Calculated properties

NdOCl (P4/nmm), at 600 K; r2SCAN; lattice thermal conductivity along the a axis within a single 100 nm grain: 3.3 W/mK; lattice thermal conductivity along the b axis within a single 100 nm grain: 3.3 W/mK; c-axis lattice thermal conductivity of a single 100 nm grain: 0.89 W/mK
CaV(CO₃)₂ (#148), for T = 300 K; r2SCAN+U; lattice thermal conductivity along the a axis within a single 100 nm grain: 5.8 W/mK; lattice thermal conductivity along the b axis within a single 100 nm grain: 5.8 W/mK; c-axis lattice thermal conductivity of a single 100 nm grain: 4.7 W/mK